## Sc5Rh6Ga intermetallic (space group Immm), (001) facet, slab thickness = 6.7 Å
GAM results
remark: doubtful: it includes the strain energy of another functional's geometry
surface formation energy: 1.79 J/m²

## WCl3Br (space group C2/m)
GW (G₀W₀@r²SCAN) results
remark: doubtful
calculated maximum gap around the Fermi energy: 1.388 eV

## VNi2Zn3 intermetallic (space group P4/mmm)
DFT-LDA results
calculated VBM–CBM gap: 0.00 eV

## MnIr3 intermetallic (space group Pm-3m), (111) facet, slab thickness = 4.4 Å
vdW-DF-cx results
average DOS within approximately ±0.2 eV of the Fermi level: 1.253 states/eV per atom
spin polarisation near the Fermi level: 33.08 %
maximum local spin moment: 3.739 Bohr magnetons

## Sc2HfRu3 intermetallic (space group P4/mmm), (101) facet, slab thickness = 12.1 Å
r2SCAN meta-GGA results
average distance from each atom to its closest neighbor: 2.683 Å
extent of the slab's atomic coordinates along the surface normal: 10.81 Å
shortest interatomic distance: 2.579 Å

## YCu3Ga2 (space group Cmmm), neutral Y vacancy, 36-atom cell
HISS results
average DOS within approximately ±0.4 eV of the Fermi level: 0.303 states/eV per atom

## manganese iridium nitride (Mn2IrN) (space group P-6m2), (11-20) facet, slab thickness = 11.9 Å
HSEsol results
net spin moment: 1.99 μB per atom

## iron thallium tin oxide (Fe2TlSnO6) (space group R3), Ru-on-Fe substitution (site 2 of 2), 1-in-8 replacement
r²SCAN+rVV10 results
remark: doubtful
average DOS within approximately ±0.4 eV of the Fermi level: 0.354 states/eV per atom
spin polarisation near the Fermi level: -8.33 %
total spin moment per cell: 4.54 Bohr magnetons
maximum local spin moment: 3.874 Bohr magnetons

## MoRh3Zn2 intermetallic (space group P4/mmm), (101) facet, slab thickness = 10.9 Å
OFR2 results
WF: 4.23 eV

## Cu2ZnSiSe2Te2 (space group Fmm2), Ga-on-Si substitution, 1-in-4 replacement
r2SCAN meta-GGA results
calculated maximum gap around the Fermi energy: 0.365 eV
calculated highest occupied to lowest unoccupied eigenvalue gap: 0.000 eV

## TiZr2Ga2 intermetallic (space group P4/mbm)
DFT (PBEsol) results
volume: 18.4 Å³ per atom

## PtNi5Ga2 intermetallic (space group I4/mmm), neutral Ni-site vacancy (next to 4 Ga and 8 Ni), 32-atom supercell, referenced to the pure elements
r2SCAN meta-GGA results
formation energy: 1.40 eV

## La3RuIn intermetallic (space group P63/mmc)
PET-OMat-S (machine-learned potential) results
formation enthalpy: -0.40 eV/atom

## magnesium zinc selenide (MgZn2Se3) (space group I-4m2), Cu-on-Mg substitution, Cu doping level: 20%
vdW-DF-cx results
remark: doubtful: the moment doesn't fit the electron count, so bands are partly filled on this k-mesh
total spin moment per cell: 0.821 Bohr magnetons
maximum local spin moment: 0.245 Bohr magnetons

## PtCu3Al4 intermetallic (space group Im-3m)
r2SCAN meta-GGA results
lattice parameter a: 5.971 Å
calculated density: 7.701 g/cc
average distance from each atom to its closest neighbor: 2.586 Å
average distance between Cu and its 8 nearest neighbours: 2.586 Å

## yttrium tantalum oxide (YTaO4) (space group I41/amd)
r2SCAN meta-GGA results
remark: doubtful
directionally averaged hole effective mass (harmonic mean): 4.996 m_0

## (11-20)-oriented Sc2SbTe surface (space group R-3m), slab thickness = 4.1 Å
r2SCAN meta-GGA results
WF: 3.60 eV

## vacancy-ordered double perovskite Rb2TeI6 (space group P4/mnc), neutral Rb vacancy, 36-atom cell, from the pure elements
DFT (PBEsol) results
formation energy: 3.93 eV

## La2Ni2Ga (space group Cmmm), (100) surface, 5.9 Å film
HSE06 hybrid DFT results
remark: doubtful: it includes the strain energy of another functional's geometry
surface formation energy: 1.14 J/m²

## barium thallium tungsten oxide (BaTl2W2O8) (space group R-3m)
SevenNet-0 (machine-learned potential) results
volume: 19.8 Å³ per atom

## indium hafnium oxide (In2HfO5) (space group Cmcm), (001) facet, slab thickness = 16.1 Å
HISS+SOC results
calculated VBM–CBM gap: 4.49 eV

## ordered Hf0.75Ti0.25N (space group Cmmm), Zr-on-Hf substitution (site 2 of 2), Zr doping level: 16.7%
DFT (PBEsol) results
average DOS within approximately ±0.4 eV of the Fermi level: 0.342 states/eV per atom

## ZrGeO4 (space group I41/a), V substituting for Ge, 1 in 8
r2SCAN meta-GGA results
lattice parameter a: 4.880 Å
c-axis length: 10.58 Å
average distance from the impurity site to the 4 nearest atoms: 1.808 Å
ΔV/V (per-atom volumes): 0.206 %

## BaSbAs (space group P3m1), Si-on-As substitution, 1-in-9 replacement
PET-OMat-S (machine-learned potential) results
energy of substitution: 0.68 eV